Computed values

According to r2SCAN+SOC, In3Ga2P4Sb in Cm (remark: doubtful: it includes the strain energy of another functional's geometry) has a formation energy from the elements of -0.36 eV atom⁻¹.
At the r2SCAN level, Cd5ZnS3Se3 in R3 shows a formation energy from the elements of -0.79 eV atom⁻¹.
According to SevenNet-l3i5 (machine-learned potential), CdMg2Zn2Se5 in R3m (remark: without LO-TO splitting) has a highest phonon wavenumber at q = 0 (without LO–TO splitting) of 296 cm^-1.
According to r2SCAN+SOC, YRh2Sn in I4/mmm has a cell volume per atom of 18.0 Å3/atom.